Cs$_{2}$NaYBr$_{6}$ (I4/m, no. 87); r²SCAN+rVV10; mass density: 4.04 g/cc; cohesive energy per atom: 3.70 eV/atom [measured: Cs2NaYBr6 (Fm-3m): density = 3.9 g/cm³ (Ce-doped)]
Li$_{2}$Al (F-43m, no. 216); r2SCAN meta-GGA; mass density: 1.25 g/cc; energy relative to competing phases: 248 meV atom⁻¹; cohesive energy per atom: 2.17 eV/atom; electronic DOS g(E$_{F}$): 0.56 per eV per atom
Ba$_{2}$Ti$_{3}$V$_{2}$O$_{9}$ (P4/mmm, no. 123); DFT (PBE); mass density: 5.71 g/cc; energy relative to competing phases: 18 meV atom⁻¹; cohesive energy per atom: 6.42 eV/atom; electronic DOS g(E$_{F}$): 0.23 per eV per atom
NaSrFeF$_{6}$ (P2$_{1}$2$_{1}$2$_{1}$, no. 19); r²SCAN+U; mass density: 3.60 g/cc; energy relative to competing phases: 1 meV atom⁻¹
LiIrGe (P4/nmm, no. 129); DFT (PBEsol); mass density: 9.18 g/cc; electronic DOS g(E$_{F}$): 0.27 per eV per atom
Lu2HgF8 (Cm); r2SCAN meta-GGA; mass density: 8.53 g/cc; energy relative to competing phases: 46 meV atom⁻¹; cohesive energy per atom: 5.06 eV/atom
cesium nickel chloride (CsNiCl$_{3}$) (P6$_{3}$/mmc, no. 194); r²SCAN+rVV10; mass density: 3.85 g/cc; cohesive energy per atom: 3.61 eV/atom
EuMnSbF (P4/nmm); r2SCAN meta-GGA; mass density: 6.75 g/cc; energy relative to competing phases: -50 meV atom⁻¹; cohesive energy per atom: 4.21 eV/atom